Computed values

r²SCAN predicts that ZrO2 (space group P4_2/nmc) (P = 5 GPa) (remark: doubtful) has a hole mass (harmonic mean over directions) of 1.570 m_e.
revTPSS predicts that ordered Ga0.25Al0.75N (space group P-43m) has a hole mass (harmonic mean over directions) of 0.992 m_e.
PW91 gives TiSi3O8 (space group Cmmm) (biaxially strained by -2.4% in the (100) plane) a hole mass (harmonic mean over directions) of 1.530 m_e.
PBE predicts that YScAlN3 (space group Amm2) (remark: doubtful) has a hole mass (harmonic mean over directions) of 0.393 m_e.